Computed values

Q: What does r2SCAN+rVV10 give for wurtzite AlN with B on 16.7% of the cation sites (stress-free, one quasi-random Al40B8N48 cell)?
A: The average effective coordination number of Al is 4.0, the mean Al bond length is 1.877 Å, the average effective coordination number of B is 3.9, the mean B bond length is 1.649 Å, the average effective coordination number of N is 3.7 and the mean N bond length is 1.814 Å.

Task: estimate the r2SCAN+rVV10 result for 8.33 cation% Y-doped layered hexagonal AlN (buckling suppressed, dopants filling complete columns parallel to c) (stress-free, Al44Y4N48 cell).
Answer: average effective coordination number of Al 4.3, mean Al bond length 1.950 Å, average effective coordination number of Y 5.0, mean Y bond length 2.176 Å, average effective coordination number of N 4.3 and mean N bond length 1.961 Å

Q: What does r2SCAN+rVV10 give for zb-AlN:B with B on 12.5% of cation sites (stress-free, one quasi-random Al42B6N48 cell)?
A: The average effective coordination number of Al is 4.0, the mean Al bond length is 1.881 Å, the average effective coordination number of B is 3.9, the mean B bond length is 1.658 Å, the average effective coordination number of N is 3.8 and the mean N bond length is 1.834 Å.

Q: What does r2SCAN+rVV10 give for AlN in the layered hexagonal phase, with the layers constrained to be flat (stress-free)?
A: The average effective coordination number of Al is 4.7, the mean Al bond length is 1.945 Å, the average effective coordination number of N is 4.7 and the mean N bond length is 1.945 Å.

Task: estimate the r2SCAN+rVV10 result for wurtzite AlN with P on 4.17% of the anion sites (stress-free, Al48P2N46 cell).
Answer: average effective coordination number of Al 3.9, mean Al bond length 1.899 Å, average effective coordination number of N 4.0, mean N bond length 1.896 Å, average effective coordination number of P 4.2 and mean P bond length 2.249 Å

Task: estimate the r2SCAN+rVV10 result for w-AlN:Y with Y at 25% of cation sites (stress-free, one quasi-random Al36Y12N48 cell).
Answer: average effective coordination number of Al 3.9, mean Al bond length 1.914 Å, average effective coordination number of Y 4.1, mean Y bond length 2.224 Å, average effective coordination number of N 3.5 and mean N bond length 1.943 Å

Task: estimate the r2SCAN+rVV10 result for polar orthorhombic (Pca21) Hf0.5Zr0.5O2 with Al on 18.8% of the cation sites and compensating vacancies on 4.69% of the O sites (stress-free, one quasi-random Hf13Zr13Al6O61 cell).
Answer: average effective coordination number of Al 4.5, mean Al bond length 1.849 Å, average effective coordination number of Hf 6.3, mean Hf bond length 2.110 Å, average effective coordination number of Zr 6.6 and mean Zr bond length 2.138 Å

Task: estimate the r2SCAN+rVV10 result for w-Al0.83Sc0.17N:In with In at 16.7% of cation sites (stress-free, one quasi-random Al32Sc8In8N48 cell).
Answer: average effective coordination number of Al 4.0, mean Al bond length 1.907 Å, average effective coordination number of In 4.0, mean In bond length 2.125 Å, average effective coordination number of Sc 4.0 and mean Sc bond length 2.077 Å

Q: What does r2SCAN+rVV10 give for w-AlN:La with La at 8.33% of cation sites ((0001) film at -3% biaxial strain, one quasi-random Al44La4N48 cell)?
A: The average effective coordination number of Al is 4.0, the mean Al bond length is 1.878 Å, the average effective coordination number of La is 4.0, the mean La bond length is 2.280 Å, the average effective coordination number of N is 3.7 and the mean N bond length is 1.881 Å.

Q: What does r2SCAN+rVV10 give for beryllium-substituted zincblende Al0.67Sc0.33N with a cation-site dopant fraction of 12.5% balanced by vacancies at 4.17% of the nitrogen positions (stress-free, one quasi-random Al26Sc16Be6N46 cell)?
A: The average effective coordination number of Al is 3.9, the mean Al bond length is 1.899 Å, the average effective coordination number of Sc is 3.9, the mean Sc bond length is 2.074 Å, the average effective coordination number of Be is 3.1 and the mean Be bond length is 1.729 Å.

Task: estimate the r2SCAN+rVV10 result for w-AlN:Sc with Sc at 8.33% of cation sites ((0001) film at -2% biaxial strain, one quasi-random Al44Sc4N48 cell).
Answer: average effective coordination number of Al 4.0, mean Al bond length 1.876 Å, average effective coordination number of Sc 4.0, mean Sc bond length 2.035 Å, average effective coordination number of N 3.9 and mean N bond length 1.884 Å

Q: What does r2SCAN+rVV10 give for w-AlN:La with La at 33.3% of cation sites ((0001) film at +1% biaxial strain, one quasi-random Al32La16N48 cell)?
A: The average effective coordination number of Al is 3.9, the mean Al bond length is 1.937 Å, the average effective coordination number of La is 4.0, the mean La bond length is 2.379 Å, the average effective coordination number of N is 3.0 and the mean N bond length is 1.962 Å.